{"formula": "Hg3CdS4", "sg": "R3m, #160", "case": "+2.4% uniaxial strain along [1-100]", "xc": "DFT-LDA", "theoretical electronic band gap [eV]": 0.0}